According to PBEsol on rescaled r2SCAN geometries, He at an interstitial site in RhAl (Pm-3m, no. 221) (He partial pressure 1 bar, compound phases not considered) (remark: not checked against measurements) has a log10 of the solubility in He atoms per host atom (100 °C) of -78.7, a log10 of the solubility in He atoms per host atom (400 °C) of -46.0 and a log10 of the solubility in He atoms per host atom (800 °C) of -30.9.